DFT results

Calculations on Ca vacancy in Ca2NbN3 (space group C2/c) (in the growth that favours it most) with r2SCAN with HSE06 band edges yield a formation energy (charge +4, Fermi level at VBM) of 2.59 eV, a formation energy (charge +1, Fermi level at VBM) of 3.41 eV and a formation energy (charge -2, Fermi level at VBM) of 4.38 eV.